formula  case  functional  remark  result
clean Co(0001) surface  Hf atom (bonded to 4 Cl, and to 3 Co of the surface) of intact adsorbed HfCl4, surface coverage 1.19 nm⁻²  RPBE ΔSCF on r2SCAN+rVV10 geometries  its lab check passed, but had no case like this; its calibration, in a metal, may not carry over; about the mean of a spin-split line; less sure for a transition metal in a compound  core-level Hf 4f7/2 binding energy (from the Fermi level, calibrated to one measured line) 15.49 eV
clean (001)-oriented monoclinic HfO<sub>2</sub> surface  surface Hf atom (bonded to 5 O, and to O of the adsorbate; 0.7 Å below the adsorbate-free surface's top heavy atom) beside reacted MoO2Cl2 (split into ClMoO2 (on Hf and O) and Cl (on Hf)), surface coverage 0.95 nm⁻²  PBEsol ΔSCF on r2SCAN+rVV10 geometries  its lab check passed, but had no case like this; the surface is metastable, as it has a lower form; its calibration, in a metal, may not carry over; other products may be lower; less sure for a transition metal in a compound  core-level Hf 4f7/2 binding energy (from the vacuum level of the adsorbate-free surface, calibrated to one measured line) 21.66 eV
dried amorphous SiO2, with strained, exposed Si and 1.4 free OH per nm²  Hf atom (bonded to 4 I, and to O of the surface) of intact adsorbed HfI4, coverage 0.69 per nm²  r2SCAN ΔSCF on r2SCAN+rVV10 geometries  its lab check passed, but had no case like this; one small patch, and a learned potential made the glass; the surface is metastable, as it has a lower form; its calibration, in a metal, may not carry over; at best metastable, as a reacted form is lower; less sure for a transition metal in a compound  core-level Hf 4f7/2 binding energy (from the vacuum level of the adsorbate-free surface, calibrated to one measured line) 22.79 eV
β-Si<sub>3</sub>N<sub>4</sub> (0001) with surface densities of 6.0 nm⁻² for NH<sub>2</sub> and 6.0 nm⁻² for NH  Hf atom (in C12H27HfO3; bonded to 3 O, and to 2 N of the surface) of the adsorbed product of the step N-H* + Hf(OtBu)4 → N-Hf(OtBu)3* + tBuOH, surface coverage 0.67 nm⁻²  HSE06 ΔSCF on r2SCAN+rVV10 geometries  its lab check passed, but had no case like this; its calibration, in a metal, may not carry over; the product may have lower forms; less sure for a transition metal in a compound  core-level Hf 4f7/2 binding energy (from the vacuum level of the adsorbate-free surface, calibrated to one measured line) 20.02 eV
hydroxylated α-Al2O3(0001), with 15.3 bridging OH per nm²  Hf atom (in H2HfO2; bonded to 2 O, and to 3 O of the surface) of the adsorbed product of the step O-H* + O-Hf(OH)3* → (O)2Hf(OH)2* + H2O (earlier: HfCl4 binds at O-H and loses Cl as HCl, then H2O replaces the grafted group's Cl with OH, releasing HCl (three times)), coverage 0.73 per nm²  r2SCAN ΔSCF on r2SCAN+rVV10 geometries  its lab check passed, but had no case like this; its calibration, in a metal, may not carry over; the product may have lower forms; less sure for a transition metal in a compound  core-level Hf 4f7/2 binding energy (from the vacuum level of the adsorbate-free surface, calibrated to one measured line) 20.16 eV
clean Rh(111) surface  Hf atom (in Cl3Hf; bonded to 3 Cl, and to 3 Rh of the surface) of the adsorbed product of the step HfCl4 → HfCl3* + Cl*, surface coverage 1.01 nm⁻²  RPBE ΔSCF on r2SCAN+rVV10 geometries  its lab check passed, but had no case like this; its calibration, in a metal, may not carry over; the product may have lower forms; less sure for a transition metal in a compound  core-level Hf 4f7/2 binding energy (from the Fermi level, calibrated to one measured line) 15.44 eV
AlN(10-10), with one F on each top Al and one H on each top N  Hf atom (bonded to 4 Cl, and to 2 F of the surface) of intact adsorbed HfCl4, coverage 1.08 per nm²  HSE06 ΔSCF on r2SCAN+rVV10 geometries  its lab check passed, but had no case like this; its calibration, in a metal, may not carry over; less sure for a transition metal in a compound  core-level Hf 4f7/2 binding energy (from the vacuum level of the adsorbate-free surface, calibrated to one measured line) 23.11 eV